| compound | space group | case | functional | a-axis length [Å] | lattice parameter c [Å] |
|---|---|---|---|---|---|
| GaN | I-4m2 | under -2.4% of biaxial strain in the (001) plane | PBEsol | 3.103 | 4.613 |